DFT results

Q: What does HSE06-D3(BJ)//r2SCAN+rVV10 give for the etch step PF3(g) → F (on 1 Si) + PF2 (on 1 N), with the surface's N-Si and N-Si parted (PF3 breaking its P-F bond) on unpassivated β-Si3N4 (10-10) surface (1.32 nm² cell) (remark: not checked against measurements)?
A: The adsorption energy of the pre-reaction complex (negative if exothermic) is -0.92 eV and the reaction energy from separated reactants to product is -4.26 eV.

Task: estimate the r2SCAN+rVV10 result for the band of the bend of SiH bonded to three Si (4 modes per cell) at the reacting site after the step SiH2Cl* → SiH* + HCl(g) (at two bonded surface atoms (Si-SiH2Cl and Si-H)) on otherwise H-covered Si(110) (1.3 nm² cell) (remark: not checked against measurements; this method's intensities are noisy on Si and Ge, and weak ones by twofold or more; the product may have lower forms).
Answer: absolute IR intensity A per cell (E-field perpendicular to the surface) 1.5 km/mol

Q: What does r2SCAN+rVV10 give for a slab model of the orthorhombic Pbcn ZrO2 (010) surface (free-standing, 4 cation layers) (indexed on a 5.0 × 5.6 × 5.2 Å cell, bare) (remark: this method missed its lab check; the Pbcn crystal isn't quite a minimum; it may have no barrier to the lower form; only metastable)?
A: The cation layer 1–2 spacing change vs. bulk (layer 1 at surface, avg. of both sides) is 0.8 % and the cation layer 2–3 spacing change vs. bulk (layer 1 at surface, avg. of both sides) is 0.3 %.

Q: What does r2SCAN on HSE06 geometries give for a C-for-N substitution in cubic boron nitride (charge 0, spin 1/2, about C3v symmetry, nucleus: N with 4 B at 1.53 to 1.58 Å, 2.62 Å from the atom with the most spin, mean of 3 alike)?
A: The CQ(¹⁴N) is 0.39 MHz and the ∫(ρ↑ − ρ↓) dV over the atom's Voronoi cell is 0.040 electrons.